1. amorphous Si3N4 with 4.3 NH2 and 4.3 NH per nm², tricarbonyl(1,3-cyclohexadiene)ruthenium adsorbed on a full inhibitor layer of butanal (bound by butanal → C4H8O*; 0.9 per nm²), 1.16 nm² cell: transition-state theory on rev-vdW-DF2//r2SCAN+rVV10 (remark: not checked against measurements; one patch of a glass that a learned potential made; the slab has a lower form; with estimated vibrations) activation energy of non-dissociative desorption at 250 °C (Arrhenius) 0.59 eV, log10(k_des/s⁻¹) for molecular desorption at 150 °C 11.1, log10(k_des/s⁻¹) for molecular desorption at 250 °C 12.4
2. amorphous SiO2 surface with an OH density of 4.1 nm⁻², tetraisopropoxohafnium adsorbed, simulation cell cross-section 1.45 nm²: transition-state theory on HSE06-D3(BJ)//r2SCAN+rVV10 (remark: not checked against measurements; one patch of a glass that a learned potential made; the slab has a lower form) activation energy of non-dissociative desorption at 250 °C (Arrhenius) 1.66 eV, log10(k_des/s⁻¹) for molecular desorption at 150 °C 1.5, log10(k_des/s⁻¹) for molecular desorption at 250 °C 5.3, log10(k_des/s⁻¹) for molecular desorption at 350 °C 7.8, log10(k_des/s⁻¹) for molecular desorption at 450 °C 9.6
3. clean W(110) surface, AlCl3 adsorbed, simulation cell cross-section 1.13 nm²: transition-state theory on r2SCAN+rVV10 activation energy of non-dissociative desorption at 250 °C (Arrhenius) 2.61 eV, log10 A (s⁻¹), molecular desorption, 250 °C 16.5, log10(k_des/s⁻¹) for molecular desorption at 150 °C -14.6, log10(k_des/s⁻¹) for molecular desorption at 250 °C -8.7, log10(k_des/s⁻¹) for molecular desorption at 350 °C -4.7, log10(k_des/s⁻¹) for molecular desorption at 450 °C -1.8